r2SCAN run on LaCuOS (lanthanum copper oxysulfide) (No. 129) finished: density = 6.17 g/cm3, E_hull (compound itself excluded from the hull) = -22 meV/atom, E_coh = 5.67 eV atom⁻¹ [experimental value: density = 6.14 g/cm³ (measured density)]
r2SCAN run on Au4SrZn6 (No. 187) finished: density = 10.52 g/cm3, E_hull (compound itself excluded from the hull) = 18 meV/atom, E_coh = 2.57 eV atom⁻¹, total DOS at the Fermi energy = 0.40 per eV per atom
r2SCAN run on In2SnY (No. 123) finished: density = 7.24 g/cm3, E_hull (compound itself excluded from the hull) = 13 meV/atom, E_coh = 3.54 eV atom⁻¹, total DOS at the Fermi energy = 0.42 per eV per atom
r2SCAN run on AlOY3 (No. 221) finished: density = 4.89 g/cm3, E_coh = 5.24 eV atom⁻¹, total DOS at the Fermi energy = 0.574 per eV per atom
r2SCAN run on As3Be2PSi2 (No. 5) finished: density = 3.73 g/cm3, E_hull (compound itself excluded from the hull) = 4 meV/atom, E_coh = 3.94 eV atom⁻¹
r²SCAN+D4 run on Hf2NbTe2 (No. 139) finished: density = 9.61 g/cm3, E_hull (compound itself excluded from the hull) = -36 meV/atom, total DOS at the Fermi energy = 0.43 per eV per atom
r2SCAN run on GeN2Sc3 (No. 12) finished: density = 4.61 g/cm3, E_hull (compound itself excluded from the hull) = 106 meV/atom, E_coh = 5.89 eV atom⁻¹, total DOS at the Fermi energy = 0.29 per eV per atom
r2SCAN run on Li2PbS4Si (No. 121) finished: density = 3.84 g/cm3, E_hull (compound itself excluded from the hull) = -6 meV/atom, E_coh = 3.90 eV atom⁻¹